First-principles data

## Al1 B3 N4 (space group P-6m2)
HSE results
calculated band gap: 3.8 eV

## K1 Nb1 O3 (space group Amm2), relaxed from orthorhombic Amm2
GW (G0W0 from PBE) results
calculated band gap: 3.6 eV